According to DFT (r2SCAN), Ba2CdB2O6 [#12] (under uniaxial strain of +2% in the [010] direction) has a ΔE vs. the undeformed cell of 2.694 meV per atom and a uniaxial stress (tension positive) of 3.152 GPa.